Simulation summary

| formula | case | functional | remark | result |
|---|---|---|---|---|
| Ir(111)/Bi2MgO6(101) Schottky contact | - | r2SCAN+rVV10 with HSE06 band edges | this method failed a lab check: a barrier's change between two metals on one substrate | electron barrier -0.80 eV; hole barrier 1.86 eV |
| Ta2N(0001)/La2SiO5(010) Schottky contact | - | r2SCAN+rVV10 with HSE06 band edges | this method failed a lab check: a barrier's change between two metals on one substrate | electron barrier 1.94 eV; hole barrier 4.31 eV |
| Sb(0001)/hexagonal GaN(11-20) Schottky contact | - | r2SCAN+rVV10 with HSE06 band edges | this method failed a lab check: a barrier's change between two metals on one substrate | electron barrier 1.57 eV; hole barrier 1.63 eV |
| film of amorphous Ti0.6Be0.4O1.6 on ML WS2 | - | r2SCAN with hybrid band edges | a learned potential made the glass; this method failed its lab check | electron barrier 0.59 eV; hole barrier 2.372 eV |
| film of amorphous Hf0.6Zr0.4O2 on 4H-SiC | - | r2SCAN with hybrid band edges | a learned potential made the glass; this method failed a lab check: barrier for electrons | electron barrier 0.579 eV |
| hexagonal Co(0001)/RbNdSe2(0001) Schottky contact | - | r2SCAN+rVV10 with HSE06 band edges | this method failed a lab check: a barrier's change between two metals on one substrate; 4f levels left out | electron barrier 2.45 eV; hole barrier 0.06 eV |
| C54-TiSi2(311) contact on Si(111) with Sb_Si at the interface | 1.3 × 10¹⁴ atoms per square centimeter | r2SCAN | an idealized interface; this method failed its lab check | electron barrier 0.17 eV; hole barrier 0.61 eV |
| ZrCr2/c-BN(110) Schottky contact | - | r2SCAN with HSE06 band edges | this method failed its lab check | electron barrier 3.35 eV; hole barrier 2.43 eV |
| TaO2(110)/Y2SiO5(20-1) Schottky contact | - | r2SCAN+rVV10 with HSE06 band edges | this method failed a lab check: a barrier's change between two metals on one substrate | electron barrier 1.77 eV; hole barrier 4.79 eV |
| Pm-3m LaSn3(111) on P3121 Te(10-10) | - | r2SCAN+rVV10 with HSE06 band edges | this method failed a lab check: a barrier's change between two metals on one substrate | electron barrier 0.27 eV; hole barrier 0.14 eV |
| Hf5Si3/Si(100) Schottky contact, with interfacial Sn | - | r2SCAN with HSE06 band edges | this method failed its lab check | electron barrier 0.30 eV; hole barrier 0.82 eV |
| R-3m Bi(01-12) on F-43m BAs(110) | - | r2SCAN+rVV10 with HSE06 band edges | this method failed a lab check: a barrier's change between two metals on one substrate | electron barrier 1.59 eV; hole barrier 0.17 eV |